Computed values

Within r2SCAN+rVV10, SiH2(NEt2)2 adsorbed on Ru(0001), with a full layer of H in fcc hollows (non-dissociative adsorption, θ = 0.63 nm⁻²) (remark: at best metastable, as a reacted form is lower in r2SCAN+rVV10) is found to have a net charge of the adsorbed species by Bader partitioning of 0.31 e and an adsorbate-induced work-function shift, Δφ of -1.01 eV. N2 adsorbed on Mo(110) precovered with 10.7 O per nm² (1.12 nm² cell) was studied in rev-vdW-DF2 (remark: the layer has a lower arrangement that the search missed), where its net charge of the adsorbed species by Bader analysis equals -0.21 e, its ΔWF on adsorption equals 0.11 eV and its ω$_{max}$ of the adsorbate (harmonic) equals 2145 1/cm. NEt3 adsorbed on α-cristobalite SiO2(101) with 4.9 single silanols per nm² (non-dissociative adsorption, θ = 0.61 nm⁻²) was studied in r2SCAN+rVV10, where its net charge of the adsorbed species by Bader partitioning equals 0.13 e and its shift in the local vacuum level above the surface upon adsorption equals -0.61 eV.